Formula & System & Method & Remark & Transition-state energy referenced to the reactants at infinite separation [eV] & Activation barrier relative to the adsorbed state [eV] & Increase in TS energy caused by the inhibitor, relative to the uninhibited surface, each at its best site [eV] \\
\hline
amorphous SiO$_{2}$ with 4.1 OH/nm² & reaction O-H* + Mo(cht)(CO)3 → O-Mo(CO)3(cht·H)* (Mo(cht)(CO)3 = tricarbonyl(cycloheptatriene)molybdenum) at a full inhibitor layer of butylphosphonic acid (bound by BuPO3H2 + OH* → PC4H10O3* + H2O; 3.4 per nm²), surface cell area 1.45 nm² & rev-vdW-DF2//r²SCAN+rVV10 & not checked against measurements; an unconfirmed saddle; one patch of a glass that a learned potential made; the slab has a lower form & 2.32 & 3.00 & 2.27 \\